Computed values

[r2SCAN+SOC] HfMn2Al5 (I4/mmm): magnetic anisotropy constant = -0.42 MJ/m³, magnetic anisotropy energy = -0.16 meV per magnetic atom
[r2SCAN+rVV10] Tl3SmBi2S6 (C2/m) (remark: 4f levels left out): calculated band gap with spin-orbit coupling = 0.87 eV, calculated least direct gap with spin-orbit coupling = 1.28 eV
[r2SCAN] HfMoIr6 (P4/mmm): field gradient Vzz (Hf) = -0.73 ×10²¹ V/m², quadrupole coupling size (Hf) = 59.6 MHz, highest NQR line (Hf) = 12.8 MHz
[LAK] rock-salt LiH: longitudinal speed of sound = 10.7 km/s, transverse speed of sound = 7.28 km/s, Debye temperature = 1167 K; vs experimental value: longitudinal speed of sound 10.05 km/s (polycrystal, 298 K, 7Li isotope, ultrasound), transverse speed of sound 7.18 km/s (polycrystal, 298 K, 6Li isotope, ultrasound), Debye temperature 953 K (0 to 300 K, calorimetric, 7Li isotope, average over 0-300 K)